DFT results

Calculations on F interstitial in amorphous In-Ga-Zn-O (In:Ga:Zn = 5:1:3) (charge -1, as a fluoride ion, with F bonded to In at 2.23 Å, Zn at 2.24 Å, In at 2.26 Å) with r2SCAN (remark: a learned potential made the glass) yield a highest harmonic wavenumber of the defect with the host atoms frozen of 331 cm-1 and a Bader charge on that F atom of -0.80 e.
Calculations on the nitrogen-on-oxygen substitutional defect in InGaZnO₄ (amorphous, 270 K/ps cooling) (charge -1, as a nitride ion, with N bonded to Ga at 1.83 Å, Zn at 1.97 Å, Zn at 2.02 Å, In at 2.09 Å) with r2SCAN (remark: a learned potential made the glass) yield a highest harmonic wavenumber of the defect with the host atoms frozen of 802 cm-1 and a Bader charge on that N atom of -1.58 e.
With r2SCAN, we obtain for interstitial F in amorphous In-Zn oxide (In:Zn = 1:2) (charge -1, as a fluoride ion, with F bonded to In at 2.23 Å, Zn at 2.32 Å, In at 2.53 Å, In at 2.56 Å) (remark: a learned potential made the glass) a highest harmonic wavenumber of the defect with the host atoms frozen of 327 cm-1 and a Bader charge on that F atom of -0.82 e.
With r2SCAN, we obtain for Cl on O's site in amorphous Ga-Zn oxide (Ga:Zn = 2:1) (charge -1, as a chloride ion, with two electrons trapped near it, with Cl bonded to Ga at 2.34 Å, Ga at 2.56 Å, Zn at 2.60 Å) (remark: a learned potential made the glass) a highest harmonic wavenumber of the defect with the host atoms frozen of 278 cm-1 and a Bader charge on that Cl atom of -0.68 e.
Calculations on fluorine interstitial in a-In₂O₃ (defect charge -1, fluoride anion with In–F bonds of 2.20 Å and 2.31 Å) with r2SCAN (remark: a learned potential made the glass) yield a highest harmonic wavenumber of the defect with the host atoms frozen of 351 cm-1 and a Bader charge on that F atom of -0.81 e.
With r2SCAN, we obtain for a-InGaZnO (In:Ga:Zn = 1:2:1) with one O atom replaced by N (charge -1, as a nitride ion, with N bonded to Ga at 1.82 Å, Ga at 1.85 Å, Ga at 1.87 Å) (remark: a learned potential made the glass) a highest harmonic wavenumber of the defect with the host atoms frozen of 795 cm-1 and a Bader charge on that N atom of -1.63 e.
Calculations on amorphous indium gallium oxide (In:Ga = 2:1 in atomic ratio) with interstitial fluorine (Q = -1, fluoride ion, CN = 2, F–Ga/F–In distances 1.98/2.25 Å) with r2SCAN (remark: a learned potential made the glass) yield a highest harmonic wavenumber of the defect with the host atoms frozen of 370 cm-1 and a Bader charge on that F atom of -0.80 e.
With r2SCAN, we obtain for interstitial F in amorphous Ga2O3 (charge -1, as a fluoride ion, with F bonded to Ga at 1.97 Å, Ga at 2.26 Å, Ga at 2.32 Å) (remark: a learned potential made the glass) a highest harmonic wavenumber of the defect with the host atoms frozen of 394 cm-1 and a Bader charge on that F atom of -0.81 e.
With r2SCAN, we obtain for a-InGaZnO (In:Ga:Zn = 4:2:3) with one O atom replaced by N (charge -1, as a nitride ion, with N bonded to Ga at 1.88 Å, Zn at 1.90 Å, In at 2.15 Å, In at 2.33 Å) (remark: a learned potential made the glass) a highest harmonic wavenumber of the defect with the host atoms frozen of 643 cm-1 and a Bader charge on that N atom of -1.57 e.
Calculations on a substitutional fluorine impurity (F_O) in an amorphous oxide of Ga and Zn in the atomic ratio 1:5 (charge -1, as a fluoride ion, with two electrons trapped near it, with F bonded to Zn at 1.95 Å, Zn at 2.11 Å, Zn at 2.21 Å, Zn at 2.50 Å) with r2SCAN (remark: a learned potential made the glass; the ion has left its site, so it's more like an interstitial near a neutral vacancy; in a larger cell the conduction band may take its electrons) yield a highest harmonic wavenumber of the defect with the host atoms frozen of 430 cm-1 and a Bader charge on that F atom of -0.81 e.
Calculations on O interstitial in amorphous In-Ga-Zn-O (In:Ga:Zn = 3:1:2) (charge -2, as an oxide ion, with O bonded to Zn at 1.86 Å, Zn at 1.89 Å, Zn at 1.90 Å) with r2SCAN (remark: a learned potential made the glass) yield a highest harmonic wavenumber of the defect with the host atoms frozen of 608 cm-1 and a Bader charge on that O atom of -1.25 e.
Calculations on F on O's site in amorphous In-Ga-Zn oxide (In:Ga:Zn = 1:3:2) (charge +1, as a fluoride ion, with F bonded to In at 2.10 Å, In at 2.12 Å) with r2SCAN (remark: a learned potential made the glass) yield a highest harmonic wavenumber of the defect with the host atoms frozen of 453 cm-1 and a Bader charge on that F atom of -0.78 e.